Simulation summary

intermetallic La4CuZn in P4/mmm, Ni dopant on a Cu site (Ni_Cu), 1 out of 4 by r2SCAN-L (remark: doubtful: it includes the strain energy of another functional's geometry) → substitutional energy -0.04 eV